Computed values

compound & case & theory & remark & result \\
\hline
bare Ru(0001) & reaction Ru(EtCp)2 → C14H17Ru* + H* (by C-H scission; Ru(EtCp)2 = bis(ethylcyclopentadienyl)ruthenium) at a full inhibitor layer of benzenethiol (bound by PhSH → C6H5S* + ½ H2; 1.9 per nm²), less one molecule per cell,, 1.57 nm² cell & r²SCAN+rVV10 & an unconfirmed saddle; the inhibitors move aside, over an unknown barrier & Bader charge on the reacting Ru atom in the transition state 0.09 e; Bader charge on the reacting C atom in the transition state -0.26 e; Bader charge on the reacting H atom in the transition state -0.01 e \\
bare Co(0001) & reaction RuCpEt(CO)2 → Ru(C5H5)(CO)2* + Et* (RuCpEt(CO)2 = dicarbonyl(cyclopentadienyl)(ethyl)ruthenium), 0.84 nm² cell & r²SCAN+rVV10 & a structure isn't fully relaxed & Bader charge on the reacting Ru atom in the transition state 0.65 e; Bader charge on the reacting C atom in the transition state -0.28 e \\
clean (111) surface of copper & reaction Ru(chd)(CO)3 → Ru(chd)(CO)2* + CO* (Ru(chd)(CO)3 = tricarbonyl(1,3-cyclohexadiene)ruthenium) at a full inhibitor layer of acetylacetone (enol) (bound by Hacac → C5H7O2* + ½ H2; 2.7 per nm²), 1.48 nm² cell & r²SCAN+rVV10 & an unconfirmed saddle; the inhibitors move aside, over an unknown barrier & Bader charge on the reacting Ru atom in the transition state 0.69 e; Bader charge on the reacting C atom in the transition state 0.56 e \\
methylated amorphous SiO2 (a model of SiOCH), with 2.8 Si-CH3 and 1.4 OH per nm², carrying the product of O-H* + Ru(dmpd)2 → O-Ru(dmpd)* + Hdmpd & reaction Ru(dmpd)* + H2 → RuH* + Hdmpd, 1.45 nm² cell & r²SCAN+rVV10 & one patch of a glass that a learned potential made; the precursor's own reaction is doubtful; the slab may have a lower form & Bader charge on the reacting Ru atom in the transition state 0.86 e \\